Calculations on ZnMn2TiO6 (space group R3) (biaxially strained by -0.75% in the (0001) plane) with HSE06 yield a calculated band gap E_g of 2.65 eV.
Calculations on TiGe (space group P213) with rev-vdW-DF2 (remark: doubtful: it includes the strain energy of another functional's geometry) yield a ΔE_f of -0.49 eV/atom.
With WC, we obtain for Ca2FeRu3Si2P2 (space group Ima2) a density of states within about 0.4 eV of the Fermi energy of 0.521 states/eV per atom.
Calculations on Zn2SiO4 phase II with r2SCANh yield a calculated band gap E_g of 4.29 eV. Measurements on Zn2SiO4 (willemite, R-3) find a band gap of 5.4 eV.
With evGW0@r2SCAN, we obtain for Li2MoSe4 (space group Fd-3m) a calculated band gap E_g of 1.40 eV.
Calculations on Sr2TeI2 (space group P-3m1) with HSE06+D3(BJ) yield a calculated smallest direct gap of 4.073 eV and a median photon energy hν for optical transitions of 7.043 eV.
With PET-MAD-S 1.6 (machine-learned potential), we obtain for ordered Cd0.125Zn0.875S0.875Se0.125 (space group P3m1) an elastic constant C44 of 24.30 GPa, a Poisson's ratio (Hill) of 0.316, a longitudinal wave velocity of the polycrystalline aggregate of 5.000 km/s, a v_t (polycrystal) of 2.596 km/s and a Debye temperature from elastic constants of 315.6 K.
With PBEsol, we obtain for MnAl6Ga2 (space group P-62m) a ΔE_f of -0.09 eV/atom.
With r2SCAN, we obtain for Cu2Pd5 (space group C2/m) a density of states within about 0.2 eV of the Fermi energy of 1.117 states/eV per atom.
Calculations on ZrMnZn3Hg (space group R3m) with r2SCAN yield a calculated band gap E_g of 0.00 eV.
Calculations on Al3P2As (space group P3m1) with PBEsol yield a B_0 of 82 GPa.
With HSE06, we obtain for LaAu6Si2 (space group P4/mmm) (biaxially strained by -0.8% in the (001) plane) a mean atomic volume of 18.6 A^3/atom.
Calculations on Mg2CoAs2O8 (space group P-1) with HSE06 yield a calculated band gap E_g of 4.07 eV.
With rev-vdW-DF2, we obtain for ScCl3 (space group C2/m) (under an applied pressure of 2 GPa) a density of 2.736 g/cm3, a mean nearest-neighbour (NN) spacing of 2.469 angstrom and an avg. NN distance at the Sc site (4 neighbors) of 2.469 angstrom. When ScCl3 (rhombohedral, R-3) at ambient pressure is measured, the density is 2.39 g/cm³ (298 K, X-ray density).
With DD-RSH-CAM, we obtain for monoclinic HfO2 (space group P2_1/c) (strained +3% in shear between [010] and [001]) a calculated band gap E_g of 6.73 eV. Measurements on unstrained HfO2 (monoclinic, P21/c) find a band gap of 5.7 eV.
With HSE06, we obtain for Sc2Fe17 (space group R-3m) a calculated band gap E_g of 0.00 eV.